According to HSE06 ΔSCF on r2SCAN+rVV10 geometries, a Zr atom (in ClZr; bonded to Cl, and to 3 O of the surface) of the adsorbed product of the step O-H* + (O)2ZrCl2* → (O)3ZrCl* + HCl (earlier: ZrCl4 binds at O-H and loses Cl as HCl, then the grafted group loses Cl as HCl to another O-H) on amorphous SiO2 with 4.1 OH per nm² (coverage 0.69 per nm²) (remark: not checked against measurements; one small patch, and a learned potential made the glass; the surface is metastable, as it has a lower form; the product may have lower forms; less sure for a transition metal in a compound) has a Zr 3d5/2 binding energy shift relative to Zr bonded to 4 Cl in gas-phase ZrCl4 of -0.78 eV. According to r2SCAN ΔSCF on r2SCAN+rVV10 geometries, a surface Zr atom (bonded to 7 O; 1.6 Å below the adsorbate-free surface's top heavy atom) beside reacted HCOOH (split into CHO2 (on Zr) and H (on O)) on hydroxylated m-ZrO2(-111) at a bridging OH coverage of 4.5 nm⁻² (0.75 nm⁻² coverage) (remark: its lab check passed, but had no case like this; other products may be lower; less sure for a transition metal in a compound) has a Zr 3d5/2 chemical shift referenced to the substrate's own Zr 3d5/2 line of -0.22 eV, an initial-state part of BE(Zr 3d5/2) − BE(substrate Zr 3d5/2) of -0.36 eV and a final-state relaxation term in BE(Zr 3d5/2) − BE(substrate Zr 3d5/2) of 0.14 eV. According to HSE06 ΔSCF on r2SCAN+rVV10 geometries, a Zr atom (in Cl2Zr; bonded to 2 Cl, and to 3 Si of the surface) of reacted ZrCl4 (split into Cl2Zr (on Si) and 2 × Cl (on Si)) on adsorbate-free Si(100) with buckled Si-Si dimers in a p(2×2) arrangement (0.85 nm⁻² coverage) (remark: not checked against measurements; other products may be lower; less sure, as electrons probably drifted into a level that the hole pulls down; less sure for a transition metal in a compound) has a Zr 3d5/2 binding energy shift relative to Zr bonded to 4 Cl in gas-phase ZrCl4 of -3.74 eV.